DFT results

We ran LDA on AsB in P6_3/mmc (+3% uniaxial deformation along [11-20]) and found that its min. optical phonon freq. at Γ (imag. as negative) is 29.79 1/cm.
We ran PET-OMat-S (machine-learned potential) on CNNb2 in R-3m (+2% equibiaxial strain in (10-10), other strain components zero) and found that its ΔE vs. the undeformed cell is 17.66 meV/atom and its avg. in-plane stress (+ = tension) is 11.65 GPa.
When Ag2Cr3O8Ta in P6_3mc is calculated with r2SCAN, the magnetic moment per atom is 0.64 μB/atom.
We ran PBEsol on TaNbW2Mo2 in Amm2 (+1.6% biaxial strain in the (100) plane) and found that its density of states N(E) averaged over approximately E_F ± 0.2 eV is 0.491 states/eV per atom, its ΔE vs. the undeformed cell is 11.87 meV/atom and its avg. in-plane stress (+ = tension) is 7.427 GPa.